Simulation summary

[HISS+SOC] ZnCd₄S₄Se(010) surface [Imm2], 8.1 Å thick layer: electron affinity = 3.81 eV
[HSE06 hybrid DFT] PtS [P4₂/m], Ge_S defect, sublattice concentration 1/16: computed widest gap near the Fermi level = 0.989 eV, computed gap between filled and empty levels = 0.989 eV [experiment: undoped PtS (tetragonal, B17, P42/mmc): optical gap = 0.8 eV (polycrystal)]
[DFT (PBEsol)] CoIrCaSi₂(100) surface [I4̄m2], 7.9 Å thick layer: surface energy = 1.99 J/m²
[HSE06 hybrid DFT] Cd₂BaCs₂O₄(010) surface [C2/m], 5.9 Å thick layer: electron affinity = 1.47 eV
[DFT-LDA] InZnBa₃Ge₂ [C2/c]: computed band gap = 0.00 eV
[r²SCAN+SOC] PtCaRa₂O₆ [Fm3̄m], N_O defect, sublattice concentration 1/24: density of states within about 0.4 eV of the Fermi level = 0.564 states/eV per atom
[r2SCAN meta-GGA] Ni₃CoSc₄(110) surface [P4/mmm], 11.0 Å thick layer (remark: doubtful): surface energy = 1.60 J/m²
[SevenNet-0 (machine-learned potential)] CoMnNbHf(110) surface [F4̄3m], 6.5 Å thick layer: surface energy = 2.09 J/m²
[MGGAC] PdZrHfMg(110) surface [P4mm], 11.5 Å thick layer: work function = 4.01 eV
[r2SCAN meta-GGA] ZnMg₃Si₂O₈ [R3̄m], N_O defect (3-fold site), sublattice concentration 1/16: net spin moment of the cell = 1 μB, largest spin moment on one atom = 0.550 μB
[BEEF-vdW] ordered ZnSe₀.₂Te₀.₈(010) surface [Cm], 6.4 Å thick layer (remark: doubtful: it includes the strain energy of another functional's geometry): surface energy = 0.30 J/m²
[DFT (PBEsol)] Al₂Ga₂NP₃(112̄0) surface [R3m], 7.3 Å thick layer: surface energy = 0.60 J/m²
[r2SCAN meta-GGA] SnNb(010) surface [Cmcm], 10.2 Å thick layer: density of states within about 0.2 eV of the Fermi level = 0.780 states/eV per atom
[rev-vdW-DF2] Bi₂RuZr₆ [P31m], Ta_Zr defect (13-fold site), sublattice concentration 1/18 (remark: doubtful: it includes the strain energy of another functional's geometry): substitution energy = 1.41 eV
[DFT-LDA] CoSe2, (001) film, about 10 Å thick: computed band gap = 0.00 eV
[r2SCAN meta-GGA] Hf₂MgC [P6₃/mmc], V_Hf⁰ defect, 32-atom simulation cell, with respect to the elemental phases: formation energy = 4.40 eV
[r2SCAN meta-GGA] Ag₂Pt(101̄1) surface [P3̄m1], 9.2 Å thick layer: surface energy = 1.47 J/m²
[DFT-LDA] Ti₂Ge [I4/mmm], Sn_Ge defect, sublattice concentration 1/10 (remark: doubtful: it includes the strain energy of another functional's geometry): substitution energy = 1.15 eV
[r2SCAN meta-GGA] Mn₅O₈ [R3̄m], N_O defect (3-fold site), sublattice concentration 1/16: density of states within about 0.4 eV of the Fermi level = 0.267 states/eV per atom, spin polarisation near the Fermi level = 3.69 %, net spin moment of the cell = 35.89 μB, largest spin moment on one atom = 4.261 μB
[r²SCAN-L] L1₂-ordered AgPt₃, Al_Pt defect, sublattice concentration 1/24: density of states within about 0.4 eV of the Fermi level = 0.815 states/eV per atom
[WC] ScAgZrS4 [Imma] (remark: doubtful: it includes the strain energy of another functional's geometry): formation energy = -1.44 eV per atom
[HSE06 hybrid DFT] RhCsSe₂(112̄0) surface [P3̄m1], 11.6 Å thick layer: electron affinity = 2.27 eV
[MS0] TaVCSi [P3̄m1]: density of states within about 0.4 eV of the Fermi level = 0.387 states/eV per atom
[EV93] PdSe₆I₂ [P1̄], isolated sheet, 2-layer slab: ionization potential = 5.27 eV
[DFT (PBEsol)] Sc₆CN₂(100) surface [C2/m], 20.6 Å thick layer: work function = 2.84 eV
[vdW-DF-C09] Cu₂K₄AsSb [Amm2], V_K⁰ defect (site 2 of 2), cell size N_atoms = 32 (remark: doubtful): net spin moment of the cell = 0.005 μB, largest spin moment on one atom = 0.001 μB
[DFT-LDA] Y₅Ge₆ [Cmmm], Sb_Ge defect (9-fold site), sublattice concentration 1/18 (remark: doubtful: it includes the strain energy of another functional's geometry): substitution energy = 0.16 eV
[DFT (PBEsol)] Mo₃Ta₃C₄ [P4mm]: bulk modulus = 299 GPa
[PET-OMat-S+D3(BJ) (machine-learned potential)] CdThNAs [R3̄m], S_N defect, sublattice concentration 1/8: substitution energy = 0.29 eV
[DFT-LDA] FeVSb [P6₃/mmc]: density of states within about 0.2 eV of the Fermi level = 1.419 states/eV per atom
[r2SCAN meta-GGA] Ni₃PtSr₂Ge₄ [C222], Zn_Ni defect (4-fold site), sublattice concentration 1/9: density of states within about 0.4 eV of the Fermi level = 0.505 states/eV per atom
[r2SCAN meta-GGA] Al₅PAsSb₃ [R3m], Si_Al defect (next to 3 P and 1 Sb), sublattice concentration 1/20 (remark: doubtful: the moment doesn't fit the electron count, so bands are partly filled on this k-mesh): net spin moment of the cell = 0.556 μB, largest spin moment on one atom = 0.121 μB